DFT (PBEsol) run on Q³ α-cristobalite SiO2(101) surface (4.9 SiOH nm⁻²), band of the Si-O stretch of OH bonded to Si (mixed with the bend of OH bonded to Si; motion of the slab's own bonds; one mode per cell) at the reacting site after the step O-MoOCl3* + H2S → O-MoOCl2(SH)* + HCl (earlier: MoOCl4 binds at O-H and loses Cl as HCl), 1.6 nm² surface cell (remark: such values missed their lab check in r2SCAN+rVV10; the product may have lower forms) finished: harmonic wavenumber = 924 cm-1